DFT (PBE) run on V3NbC4 in Cmmm finished: calculated VBM–CBM gap = 0.0 eV
WC run on rhombohedral ZrMoN₂ in R3̄m, P = 20 GPa finished: calculated VBM–CBM gap = 0.0 eV
hybrid DFT (HSE06) run on orthorhombic ZrHfO₄ in Cmmm finished: calculated VBM–CBM gap = 5.3 eV
DFT (LDA) run on rhombohedral Ti₄NbN₅ in R3̄m, +1.5% uniaxial deformation along [0001] finished: calculated VBM–CBM gap = 0.0 eV
DFT (r2SCAN) run on tetragonal Ba₂HfPbO₆ in P4/mmm, +3% uniaxial deformation along [100] finished: calculated VBM–CBM gap = 0.4 eV
DFT (PBEsol) run on Mo7RuN8 in P-3m1, -1% biaxial strain in the (0001) plane finished: calculated VBM–CBM gap = 0.0 eV
PBE+D3(BJ) run on HfZrSnS6 in P3m1 finished: calculated VBM–CBM gap = 0.8 eV
DFT (PBEsol) run on hexagonal ZnS finished: calculated VBM–CBM gap = 2.2 eV [measured: band gap = 3.91 eV (2H, 2 K, gap at Gamma)]